{"formula": "h-BN", "sg": "P63/mmc", "case": "nickel in an interstitial position (Ni_i)", "xc": "G0W0 from r2SCAN + r2SCAN+rVV10 relaxation energies", "remark": "a lower state may be missing; less sure for a partly filled d or f shell; a charge may not be stable; the host's gap may be too narrow; not converged with the cell's size; not checked against measurements", "(0/2−) defect level above the top of the valence band [eV]": 5.73}
{"formula": "elementary step CH3C(O)2CHC(CH3)O* + * → CH3C(O)2CHC(CH2)O* + H* on Mo(110)", "xc": "optB88-vdW//rev-vdW-DF2", "remark": "not checked against measurements", "reaction energy E_rxn, non-interacting separate adsorbates [eV]": -0.46}
{"formula": "tetragonal BaTiO3", "case": "carbon replacing barium (C_Ba)", "xc": "hybrid DFT (HSE06)", "remark": "the perfect host is probably unstable at 0 K", "d_NN(C–O) at q = +2 [Å]": 1.27, "C off-site displacement, q = +2 [Å]": 1.71, "d_NN(C–O) at q = 0 [Å]": 1.35, "C off-site displacement, q = 0 [Å]": 1.32}
{"formula": "the gas-phase ion-pair formation e⁻ + BMe2(OtBu) → BMe2⁺ + OtBu⁻ + e⁻", "xc": "B2GP-PLYP-D3(BJ)//ωB97X-D3(BJ)", "remark": "not checked against measurements", "thermochemical threshold at 0 K [eV]": 9.94}